CdZn5SSe5 (Pm) was studied in DD-r²SCANH, where its computed band-gap energy equals 2.7 eV. trigonal Al3NPSb (P3m1) (lattice fixed to that of Ga3NPSb) was studied in GGA-PBEsol (remark: doubtful), where its density of electronic states g(E) within roughly 0.2 eV on either side of the Fermi level equals 0.246 states/eV per atom, its intraband plasma energy for polarisation parallel to the c axis equals 2.023 eV and its ρ × λ parallel to the c axis equals 54.31 10⁻¹⁶ Ω m². Within PET-MAD-S 1.6 (machine-learned potential), B2 RhZn (remark: without LO-TO splitting) is found to have a highest Γ-point phonon frequency of 220 1/cm. monoclinic Al4N3P (Pm) was studied in PET-OMAD-S (machine-learned potential) (remark: without LO-TO splitting), where its highest Γ-point phonon frequency equals 718 1/cm. Rb2CaSnO4 (P2/m) was studied in mBEEF, where its formation energy from the elements equals -2.1 eV per atom. Within GGA-PBEsol, orthorhombic indium orthoniobate (Pnc2) ((001) plane strained biaxially by +2.4%) is found to have an elastic strain energy of 11.77 meV/atom and an average of the two in-plane principal stresses (tension taken as positive) of 6.440 GPa. Within DFT-LDA, rhombohedral Ti2GeC (R3m) is found to have a density of electronic states g(E) within roughly 0.2 eV on either side of the Fermi level of 0.474 states/eV per atom and a ⟨vF⟩ of 4.199 10⁵ m/s. rhombohedral Hf2VMo2 (R-3m) (uniaxially strained by +3.6% along [11-20], zero transverse strain) was studied in HSE06 hybrid DFT, where its computed band-gap energy equals 0.0 eV.